First-principles data

With DFT-r2SCAN, we obtain for Sr2CaRuO6 (I4/m) (remark: has imaginary modes; may be too low, without LO-TO splitting) an upper limit of the phonon spectrum of 752 1/cm.